Computed values

[r²SCAN] ordered Cs1.5Rb0.5Te (P-4m2), neutral missing Te atom, relative to the pure elements, supercell of 24 atoms: formation energy = 4.1 eV
[HSE] Ge6S3SeTe2 (P1), neutral Se-on-Te antisite (site 1 of 2), 24-atom cell, from the pure elements (remark: doubtful: it includes the strain energy of another functional's geometry): formation energy = -0.5 eV